crystal	case	method	remark	core-level Mo 3d5/2 binding energy (from the Fermi level, calibrated to one measured line) [eV]	core-level Mo 3d5/2 binding-energy shift (relative to the substrate's own line) [eV]
clean Mo(110) surface	surface Mo atom (bonded to H and 10 Mo, and to Si of the adsorbate; level with the adsorbate-free surface's top heavy atom; one of 2 alike) beside intact adsorbed SiH2(NHtBu)2, adsorbate coverage of 0.65 per nm²	PBEsol ΔSCF on r²SCAN+rVV10 geometries	its lab check passed, but had no case like this; at best metastable, as a reacted form is lower	227.54	-0.35